Calculated properties

[HSE] ordered Hf0.5Ti0.5VSe4, neutral Se monovacancy (v_Se) (next to 2 Hf and 1 V) in a sheet, 36-atom supercell, referenced to the pure elements (remark: doubtful: it includes the strain energy of another functional's geometry): defect formation enthalpy ΔH_f = 1.4 eV